{"formula": "Ni2CaAs2", "sg": "I4/mmm", "case": "neutral nickel vacancy (VNi), Ni-rich", "xc": "r²SCAN", "formation enthalpy [eV]": 0.27}
{"formula": "(0 0 1)-oriented rubidium tungstate surface", "sg": "C2/m", "case": "terminated by 2 O, with W beneath, from the bulk band edges", "xc": "HSE06", "electron affinity [eV]": 1.79}
{"formula": "Ga2Ag2Te3Se", "sg": "C2", "case": "tellurium vacancy (VTe), Wyckoff position 2a (0, 0.71, 0)", "xc": "r2SCAN+rVV10 with HSE06 band edges", "remark": "further charges may be stable", "(2+/0) thermodynamic transition level above the valence band edge [eV]": 0.27, "(2+/0) thermodynamic transition level below the conduction band edge [eV]": 0.99, "(0/2-) thermodynamic transition level above the valence band edge [eV]": 0.72, "(0/2-) thermodynamic transition level below the conduction band edge [eV]": 0.54}
{"formula": "(1 0 0)-oriented barium zinc pyrophosphate surface", "sg": "P-1", "case": "O-terminated, with O and BaZnO beneath, from the bulk band edges", "xc": "HSE06", "ionization potential [eV]": 8.12}
{"formula": "BeZn3S4", "sg": "I-42m", "case": "zinc-site lithium (LiZn), Wyckoff position 2a (0, 0, 0)", "xc": "r2SCAN with HSE06 band edges", "remark": "further charges may be stable", "no. of unpaired electrons for defect charge 0": 1, "no. of unpaired electrons for defect charge -1": 0.00}
{"formula": "(1 0 1)-oriented AlInRh4Sc2 surface", "sg": "P4/mmm", "case": "Rh-terminated, with 2 Sc beneath", "xc": "r²SCAN", "work function Φ [eV]": 3.59}
{"formula": "Mg7NiO8", "sg": "P4/mmm", "case": "(201) surface, ending in Mg2O2 over Mg2O2 and MgNiO2, from the bulk band edges", "xc": "HSE06", "electron affinity [eV]": 0.48}
{"formula": "strontium selenite", "sg": "P2_1/c", "case": "strontium-site lithium (LiSr)", "xc": "r2SCAN+rVV10 with HSE06 band edges", "remark": "further charges may be stable", "(0/-) thermodynamic transition level above the valence band edge [eV]": 1.33, "(0/-) thermodynamic transition level below the conduction band edge [eV]": 4.56}
{"formula": "(0 1 0)-oriented Lu2CuS2O14Te2 surface", "sg": "P-1", "case": "O-terminated, with 2 O beneath", "xc": "r²SCAN", "depth of empty surface states below the conduction band minimum [eV]": 0.14, "mean of the two principal surface stresses (tension positive) [N/m]": 0.7}
{"formula": "cinnabar (HgS)", "sg": "P3221", "case": "P on S's site, in the growth that favours it most", "xc": "r2SCAN+rVV10 with HSE06 band edges", "defect formation energy at the valence band maximum (q = +3) [eV]": -0.43, "defect formation energy at the valence band maximum (q = +2) [eV]": -0.09, "defect formation energy at the valence band maximum (q = +1) [eV]": 0.38, "defect formation energy at the valence band maximum (q = 0) [eV]": 1.13, "defect formation energy at the valence band maximum (q = -1) [eV]": 1.98}
{"formula": "α-Si3N4", "sg": "P31c", "case": "B on N's site, site 2a at 0 0 0.29", "xc": "r2SCAN with HSE06 band edges", "PL band width W(300 K) for hole capture by the -1 state [eV]": 0.71}
{"formula": "ZnAlGaO4", "sg": "Fd-3m", "case": "random alloy", "xc": "HSE06", "computed band gap including spin-orbit coupling [eV]": 5.18, "computed Eg bowing factor [eV]": 0.48}
{"formula": "Al2SbAs", "sg": "I-42d", "case": "hydrogen interstitial defect (H_i)", "xc": "HSE06", "(+/-) thermodynamic transition level above the valence band edge [eV]": 0.75, "(+/-) thermodynamic transition level below the conduction band edge [eV]": 1.08}
{"formula": "garnet YAG", "case": "diffusion of interstitial boron, charge state +3", "xc": "RPA+ on HSE06's orbitals", "remark": "this method missed its lab check", "barrier to long-range migration in 3D [eV]": 1.30}
{"formula": "orthorhombic ZWP", "case": "zirconium-on-tungsten antisite defect (ZrW)", "xc": "r2SCAN with HSE06 band edges", "no. of unpaired electrons for defect charge +1": 1, "no. of unpaired electrons for defect charge 0": 0.00, "no. of unpaired electrons for defect charge -1": 1, "no. of unpaired electrons for defect charge -2": 0.00}
{"formula": "SrCaIrGa", "sg": "R3m", "xc": "r2SCAN+rVV10", "Ir–Ga nearest-neighbor distance [Å]": 2.46, "Ca–Ga nearest-neighbor distance [Å]": 3.07, "Sr–Ir nearest-neighbor distance [Å]": 3.23}